CaO6PbTi2 (space group R3m), -1% biaxial strain in the (0001) plane by DFT (PBEsol) -> E_strained − E_unstrained 2.733 meV per atom, ⟨σ_∥⟩ (tension positive) -3.413 GPa